DFT results

Q: What does ωB97M-V/C-PCM//B3LYP-D4 give for the reaction of NH2OH, via its O atom, with the SnO2 cluster model Sn(OH)3-OSn(OH)3 that breaks the Sn–O bond in aqueous solution (1 M etchant, 3 more waters treated explicitly, bond from the metal to the incoming group forms first) (remark: this method missed its lab check; the change with temperature is unreliable; the metal has fewer neighbors than in many solids, so may react far more easily than its film; the metal may hold too few waters; ωB97M-V's barriers on metals are below measured ones; forms with a further bridge, which can be much lower, were left out)?
A: The log10 k (Eyring, per bond, k in s⁻¹, 80 °C, 1 M etchant) is 3.0.

Q: What does r²SCAN give for Pca2₁ HfO2 with Al on 6.25% and Ta on 6.25% of the cation sites (single-domain (001) epitaxial film at -2% in-plane biaxial strain, single Hf28Al2Ta2O64 SQS, 1 ∥ long axis, 3 ∥ polarization defined relative to the fluorite phase) (remark: not checked against measurements)?
A: The piezoelectric coefficient e33 is -0.70 C/m2, the piezoelectric coefficient e31 is -1.49 C/m2, the piezoelectric coefficient e32 is -1.53 C/m2, the piezoelectric coefficient e15 is -0.22 C/m2 and the piezoelectric coefficient e24 is 0.67 C/m2.

Q: What does r²SCAN + Kubo-Greenwood on PBEsol geometries give for non-crystalline Ta54Si36C10 (melt-and-quench structure, atoms held fixed) (remark: this method missed its lab check on glasses; a learned potential made the glass)?
A: The residual (temperature-independent) part of the resistivity is 181 μΩ-cm.

Q: What does r²SCAN give for a Ga atom (bonded to 4 O; 3.01 Å from the defect) at interstitial H (charge -1; as H on metal; nearest metals Ga at 1.5 Å, Ga at 3.0 Å, In at 3.0 Å, Ga at 3.1 Å and Ga at 3.2 Å) in amorphous indium-gallium oxide (3:1 In:Ga) (remark: not checked against measurements; a learned potential made the glass; usually not the lowest form at this charge; without the cell's charged background, about 0.2 eV higher per unit of positive charge; with the core hole its sign may differ)?
A: The Ga 1s binding energy shift in the initial-state approximation, relative to the Ga mean in the pristine film is 0.38 eV and the initial-state ΔBE(Ga 1s) vs. the same atom without the defect is 0.05 eV.

Q: What does r²SCAN+rVV10//PBE0-D3(BJ) give for the gas-phase reaction HMe-amd → CH3NC(CH3)NH + CH3 (HMe-amd: N,N'-dimethylacetamidine) (remark: not checked against measurements)?
A: The enthalpy of reaction at 298 K is 298.9 kJ/mol.

Task: estimate the r²SCAN+rVV10//rev-vdW-DF2 result for cyclic C(CHC)CHCHCHCHCH adsorbed on the Mo(111) surface (remark: the same calculation in rev-vdW-DF2 missed its lab check).
Answer: ΔE_f [CH4(g)/H2(g) reference] 7.22 eV

Q: What does RPBE//rev-vdW-DF2 give for the bond scission of adsorbed HCOOH that gives COOH* and H* on rhodium (111) (remark: not checked against measurements)?
A: The ΔE_rxn (species adsorbed separately) is -0.41 eV.

Task: estimate the CCSD(T)//ωB97X-D3(BJ) result for the gas-phase dissociative electron attachment e⁻ + SeH(SMe) → Se(SMe) + H⁻ (remark: not checked against measurements).
Answer: E_th (thermochemical, 0 K) 2.06 eV